Computed values

α-cristobalite SiO2(101) slab bearing 4.9 single silanols (≡Si-OH) per square nanometer of surface, band of the bend of OH bonded to Si (one mode per cell) at the reacting site after the step O-H* + Ir(EtCp)(cod) → O-Ir(cod)* + EtCpH (cod = 1,5-cyclooctadiene), lateral cell size 1.6 nm² by rev-vdW-DF2 (remark: such values missed their lab check in r2SCAN+rVV10; the product may have lower forms) -> harm. freq. 1047 1/cm